When InCp + HI → InI + CpH (gas phase) is calculated with PW6B95-D3(BJ)//ωB97X-D3(BJ), the enthalpy of reaction at 298 K is -42.4 kJ/mol.
When the silylation channel of the gas-phase RhCl(PF3)2 + SiH2Cl2 reaction leading to Rh(SiHCl2)(PF3)2 + HCl is calculated with ωB97M-V//ωB97X-D3(BJ) (remark: not checked against measurements; an atom bridges the metal and another atom in the product), the enthalpy of reaction at 298 K is 1.0 kJ/mol, the reaction free energy ΔG at 100 °C and 1 bar is 8.8 kJ/mol, the reaction free energy ΔG at 200 °C and 1 bar is 11.4 kJ/mol, the reaction free energy ΔG at 300 °C and 1 bar is 13.9 kJ/mol and the reaction free energy ΔG at 400 °C and 1 bar is 16.3 kJ/mol.
When the gas-phase addition Mo((CH3)3CN)2(N(CH3)2)2 + HCl → Mo((CH3)3CNH)((CH3)3CN)(N(CH3)2)2Cl is calculated with PBE0-D3(BJ)//ωB97X-D3(BJ) (remark: not checked against measurements), the enthalpy of reaction at 298 K is -82.6 kJ/mol.
We ran CCSD(T)//ωB97X-D3(BJ) on the protolytic elimination of HCl from MoH2Cl2 + H2 to form MoH3Cl in the gas phase (remark: the same calculation in ωB97M-V missed its lab check on transition metals' reaction enthalpies) and found that its enthalpy of reaction at 298 K is 143.3 kJ/mol.